Formula; System; Functional; Remark; Result
SiH4 on GaN(0001) terminated by a 3:1 mix of NH2 and NH3 on the top Ga atoms; intact molecule, surface coverage 0.95 nm^-2; HSE06-D3//r2SCAN+rVV10; "not checked against measurements; the slab has an unscreened polarization field"; adsorption energy, negative when adsorption is favourable -0.26 eV
adsorbed Mo(CO)6 on a dried amorphous SiO2 surface having strained, exposed Si atoms and 1.4 free OH groups per nm²; intact molecule, surface coverage 0.69 nm^-2; r2SCAN+rVV10; "this method missed its lab check; one small patch, and a learned potential made the glass; the surface is metastable, as it has a lower form"; adsorption energy, negative when adsorption is favourable -0.67 eV
GaCl3 adsorbed on Si(100)-(2×1), with one OH and one H on each dimer, and every OH on the same side of the row; coverage 0.85 per nm², intact; r2SCAN+rVV10; "not checked against measurements; counts from the monomer, though the vapour can be largely dimers"; adsorption energy, negative when adsorption is favourable -1.54 eV
N2O/Cu(111) adsorption system; -; rev-vdW-DF2; this method missed its lab check; "surface binding energy of the adsorbate, Eb (negative if bound) -0.15 eV; formation energy taking NH3(g), H2O(g) and H2(g) as reference states 4.24 eV"
Si-terminated hexagonal MoSi2(10-11) with adsorbed SiI3OH; -; optB88-vdW//rev-vdW-DF2; the same calculation in rev-vdW-DF2 missed its lab check; "surface binding energy of the adsorbate, Eb (negative if bound) -0.93 eV; formation energy with H2O(g), SiH4(g), HI(g) and H2(g) as reference species -3.83 eV"
Al(CH3)3 adsorbed on the bare Mo(110) surface; intact molecule, surface coverage 0.89 nm^-2; RPA@PBEsol//r2SCAN+rVV10; "not checked against measurements; counts from the monomer, though the vapour can be largely dimers; at best metastable, as a reacted form is lower in r2SCAN+rVV10"; adsorption energy, negative when adsorption is favourable -1.56 eV
SiI4 adsorbed on amorphous Al2O3 with 7.2 OH per nm²; coverage 0.90 per nm², intact; rev-vdW-DF2//r2SCAN+rVV10; "not checked against measurements; one small patch, and a learned potential made the glass; the surface is metastable, as it has a lower form; at best metastable, as a reacted form is lower in r2SCAN+rVV10"; adsorption energy, negative when adsorption is favourable -0.65 eV
TiCl4 on an initially clean (110) surface of NiAl; intact molecule, surface coverage 1.08 nm^-2; rev-vdW-DF2; the same calculation in r2SCAN+rVV10 missed its lab check; adsorption energy, negative when adsorption is favourable -1.60 eV
HBr adsorbed on chlorinated rutile TiO2(110) with 2.6 terminal and 2.6 bridging Cl per nm²; intact molecule, surface coverage 0.87 nm^-2; HSE06-D3//r2SCAN+rVV10; "not checked against measurements; depends on the slab's thickness; at best metastable, as a reacted form is lower in r2SCAN+rVV10"; adsorption energy, negative when adsorption is favourable -0.63 eV
SiH2(NMe2)2 adsorbed on bare Rh(111); intact molecule, surface coverage 1.01 nm^-2; vdW-DF2; "the same calculation in r2SCAN+rVV10 missed its lab check; at best metastable, as a reacted form is lower in r2SCAN+rVV10"; adsorption energy, negative when adsorption is favourable -0.79 eV
HCl adsorbed on Co(0001); -; RPBE//rev-vdW-DF2; the same calculation in rev-vdW-DF2 missed its lab check; surface binding energy of the adsorbate, Eb (negative if bound) 0.18 eV
Co/Si-terminated CoSi(100) with adsorbed SiH4; -; optB88-vdW//rev-vdW-DF2; the same calculation in rev-vdW-DF2 missed its lab check; surface binding energy of the adsorbate, Eb (negative if bound) -0.95 eV
tBuCOOH adsorbed on β-Si3N4(0001) with 6.0 F and 6.0 NH per nm²; intact molecule, surface coverage 0.67 nm^-2; HSE06-D3//r2SCAN+rVV10; not checked against measurements; adsorption energy, negative when adsorption is favourable -0.78 eV
atomic F adsorbed on bare monoclinic ZrO2(-111); coverage 0.75 per nm²; ωB97M-V//r2SCAN+rVV10; not checked against measurements; "adsorption energy, negative when adsorption is favourable -2.97 eV; Ead referenced to 0.5 F2 -2.15 eV"
MoO2Cl2 on F-terminated monoclinic HfO2(-111), 18.3 F per nm²; intact molecule, surface coverage 0.76 nm^-2; r2SCAN+rVV10; "not checked against measurements; the surface is metastable, as it has a lower form; a bond of the surface opens"; adsorption energy, negative when adsorption is favourable -1.11 eV
AlMe3 adsorbed on Ru(0001), with a quarter layer of O in hcp hollows (2×2); intact molecule, surface coverage 0.99 nm^-2; RPA@PBEsol//r2SCAN+rVV10; "not checked against measurements; partly dissociated, with a bond stretched by over 18%; counts from the monomer, though the vapour can be largely dimers; at best metastable, as a reacted form is lower in r2SCAN+rVV10"; adsorption energy, negative when adsorption is favourable -1.37 eV
RuCp2 adsorbed on TiN(111), with a full layer of O in the places of the next N; coverage 1.08 per nm², intact; r2SCAN+rVV10; "not checked against measurements; an idealized termination; a bond of the surface opens"; adsorption energy, negative when adsorption is favourable -0.73 eV
HCl adsorbed on bare θ-TaN(0001), ending in Ta; coverage 1.12 per nm², intact; RPA@PBEsol//r2SCAN+rVV10; "not checked against measurements; the surface is metastable, as it has a lower form; at best metastable, as a reacted form is lower in r2SCAN+rVV10"; adsorption energy, negative when adsorption is favourable -0.18 eV
HCOOH/H/Si0.5Ge0.5(100)-(2×1) with 1 ML H, i.e. one H per surface dimer atom; intact molecule, surface coverage 0.82 nm^-2; rev-vdW-DF2//r2SCAN+rVV10; "not checked against measurements; one random arrangement of the alloy; at best metastable, as a reacted form is lower in r2SCAN+rVV10"; adsorption energy, negative when adsorption is favourable -0.29 eV
Si2Cl6 on free-standing single-layer h-BN; intact molecule, surface coverage 0.74 nm^-2; r2SCAN+rVV10; not checked against measurements; adsorption energy, negative when adsorption is favourable -0.45 eV
SiHI3 adspecies on the Si termination of C54 TiSi2(111); -; RPBE//rev-vdW-DF2; "the same calculation in rev-vdW-DF2 missed its lab check; some starts fell apart, so it may be short-lived"; "surface binding energy of the adsorbate, Eb (negative if bound) 0.43 eV; formation energy taking HI(g), SiH4(g) and H2(g) as reference states -1.38 eV"
pyrrole adsorbed on bare α-MoO3(010); intact molecule, surface coverage 0.77 nm^-2; rev-vdW-DF2//r2SCAN+rVV10; the gap nearly closes, so it's sensitive to the cell and method; adsorption energy, negative when adsorption is favourable -0.50 eV
Si2Cl6/CoSi2(111) (Si-terminated); -; optB88-vdW//rev-vdW-DF2; the same calculation in rev-vdW-DF2 missed its lab check; "surface binding energy of the adsorbate, Eb (negative if bound) -0.65 eV; formation energy taking HCl(g), SiH4(g) and H2(g) as reference states -5.56 eV"
NH3 on the (111) surface of iridium precovered with 13.6 fluorine atoms per nm²; in-plane cell area 1.03 nm²; RPBE//rev-vdW-DF2; the same calculation in rev-vdW-DF2 missed its lab check on clean surfaces; "surface binding energy of the adsorbate, Eb (negative if bound) -2.16 eV; ΔE_ads relative to the clean surface (positive = weaker adsorption) -1.43 eV"
CO adsorbed on 4H-SiC(0001), with one H on each top Si atom; coverage 1.02 per nm², intact; RPBE-D3//r2SCAN+rVV10; not checked against measurements; adsorption energy, negative when adsorption is favourable -0.10 eV